- amorphous InGaZnO4, O atom (bonded to 1 In, 1 Ga and 1 Zn; 3.70 Å from the defect) at an O vacancy holding one H (charge +1; as H on metal; the missing O was bonded to 2 In and 1 Zn; nearest metals In at 2.1 Å, In at 2.1 Å, Zn at 2.3 Å, Ga at 2.9 Å and Zn at 3.1 Å): LAK on r²SCAN geometries (remark: such values missed their lab check; a learned potential made the glass; the structure isn't a minimum in HSE06) quadrupole coupling C_Q of ¹⁷O 3.98 MHz